crystal & space group & case & functional & remark & extrinsic diffusion activation energy (fixed vacancy concentration) [eV] \\
\hline
cubic NbC & Fm$\bar{3}$m, #225 & Ge diffusion via vacancies, replacing niobium, with a niobium-site vacancy as its partner & r2SCAN & this method missed its lab check & 3.99 \\
Mo3Si & Pm-3n & Ni migration by the vacancy mechanism, on Mo's site, paired with a vacancy of Mo & PBEsol on r2SCAN geometries & the same calculation in r2SCAN missed its lab check; an upper bound & 1.68 \\
cubic PtAl$_2$ & Fm$\bar{3}$m, #225 & Ca diffusion via vacancies, replacing aluminum, with an aluminum-site vacancy as its partner & optB86b-vdW on r2SCAN geometries & the same calculation in r2SCAN missed its lab check & 0.33 \\
hexagonal Ti$_2$AlC & P6$_3$/mmc, #194 & Nb diffusion via vacancies, replacing aluminum, with an aluminum-site vacancy as its partner & RPBE on r2SCAN geometries & the same calculation in r2SCAN missed its lab check; an upper bound & 0.57 \\
cubic HfC & Fm$\bar{3}$m, #225 & Sn diffusion via vacancies, replacing carbon, with a carbon-site vacancy as its partner & optB86b-vdW on r2SCAN geometries & the same calculation in r2SCAN missed its lab check & 3.38 \\
cubic HfN & Fm$\bar{3}$m, #225 & Pd diffusion via vacancies, replacing hafnium, with a hafnium-site vacancy as its partner & PBEsol on r2SCAN geometries & the same calculation in r2SCAN missed its lab check & 3.04 \\
hexagonal NbSi$_2$ & P6$_2$22, #180 & Co diffusion via vacancies, replacing niobium, with a niobium-site vacancy as its partner & r2SCAN & this method missed its lab check; an upper bound & 4.40 \\
hexagonal MoP & P$\bar{6}$m2, #187 & Mg diffusion via vacancies, replacing molybdenum, with a molybdenum-site vacancy as its partner & r2SCAN & this method missed its lab check; a structure wasn't relaxed in its final electronic state; a saddle isn't fully relaxed & 3.72 \\
ZrB2 & P6/mmm & Pd migration by the vacancy mechanism, on Zr's site, paired with a vacancy of Zr & PBEsol on r2SCAN geometries & the same calculation in r2SCAN missed its lab check; may not be converged with the cell's size & 4.37 \\
hexagonal TaN & P$\bar{6}$m2, #187 & K diffusion via vacancies, replacing tantalum, with a tantalum-site vacancy as its partner & optB86b-vdW on r2SCAN geometries & the same calculation in r2SCAN missed its lab check; a structure wasn't relaxed in its final electronic state & 2.73 \\
cubic NiSi$_2$ & Fm$\bar{3}$m, #225 & Rh diffusion via vacancies, replacing silicon, with a silicon-site vacancy as its partner & optB86b-vdW on r2SCAN geometries & the same calculation in r2SCAN missed its lab check; a lower, disordered structure isn't counted; may not be converged with the cell's size; an upper bound & 1.72 \\
orthorhombic TiSi & Pnma, #62 & Pt diffusion via vacancies, replacing titanium, paired with a titanium vacancy, with b < c < a & r2SCAN & this method missed its lab check & 2.73 \\
cubic AuAl$_2$ & Fm$\bar{3}$m, #225 & In diffusion via vacancies, replacing aluminum, with an aluminum-site vacancy as its partner & RPBE on r2SCAN geometries & the same calculation in r2SCAN missed its lab check & 0.68 \\
hexagonal MoC & P$\bar{6}$m2, #187 & Be diffusion via vacancies, replacing molybdenum, with a molybdenum-site vacancy as its partner & RPBE on r2SCAN geometries & the same calculation in r2SCAN missed its lab check & 1.99 \\
hexagonal TaSi$_2$ & P6$_2$22, #180 & vanadium diffusion via vacancies, replacing tantalum, with a tantalum-site vacancy as its partner & optB86b-vdW on r2SCAN geometries & the same calculation in r2SCAN missed its lab check; an upper bound & 5.33 \\
TiB2 & P6/mmm & Sc migration by the vacancy mechanism, on Ti's site, paired with a vacancy of Ti & r2SCAN & this method missed its lab check; may not be converged with the cell's size & 6.16 \\
tetragonal Ru$_2$Al$_3$ & I4/mmm, #139 & Co diffusion via vacancies, replacing ruthenium, with a ruthenium-site vacancy as its partner & RPBE on r2SCAN geometries & the same calculation in r2SCAN missed its lab check; an upper bound & 2.87 \\
RhAl & Pm-3m & Ta migration by the vacancy mechanism, on Al's site, paired with a vacancy of Al & optB86b-vdW on r2SCAN geometries & the same calculation in r2SCAN missed its lab check; may not be converged with the cell's size & 3.05 \\
Mo3Al & Pm-3n & Zn migration by the vacancy mechanism, on Mo's site, paired with a vacancy of Mo & RPBE on r2SCAN geometries & the same calculation in r2SCAN missed its lab check; an upper bound & 2.37 \\
cubic ScAl & Pm$\bar{3}$m, #221 & Ir diffusion via vacancies, replacing aluminum, with an aluminum-site vacancy as its partner & PBEsol on r2SCAN geometries & the same calculation in r2SCAN missed its lab check; the whole cell distorts, so it may depend on the cell's size; an upper bound & 2.44 \\
hexagonal Ta$_2$AlC & P6$_3$/mmc, #194 & Cd diffusion via vacancies, replacing aluminum, with an aluminum-site vacancy as its partner & PBEsol on r2SCAN geometries & the same calculation in r2SCAN missed its lab check & 0.73 \\
tetragonal Nb$_4$N$_3$ & I4/mmm, #139 & Zn diffusion via vacancies, replacing niobium, with a niobium-site vacancy as its partner & RPBE on r2SCAN geometries & the same calculation in r2SCAN missed its lab check & 3.14 \\
tetragonal WSi$_2$ & I4/mmm, #139 & Sc diffusion via vacancies, replacing tungsten, with a tungsten-site vacancy as its partner & RPBE on r2SCAN geometries & the same calculation in r2SCAN missed its lab check; may not be converged with the cell's size; an upper bound & 6.26 \\
TaB2 & P6/mmm & Cd migration by the vacancy mechanism, on Ta's site, paired with a vacancy of Ta & r2SCAN & this method missed its lab check; the ideal crystal is unstable in this method; a structure wasn't relaxed in its final electronic state & 5.97 \\